DFT results

With r2SCAN+rVV10, we obtain for Rb3PSe4 in I-43m, no. 217 a density ρ of 3.73 g/cc, an energy relative to competing phases of 54 meV per atom and a cohesive energy (E_coh) of 3.11 eV atom⁻¹.

With GGA-PBEsol, we obtain for PaTcP in P6_3/mmc, no. 194 a V/N of 17.6 Å^3/atom.